DFT-PBE run on Co2Pd in P-3m1 finished: length of lattice vector a = 2.632 Å, cell length c = 6.314 Å, crystal density = 9.831 g/cm³, average nearest-neighbour interatomic distance = 2.502 Å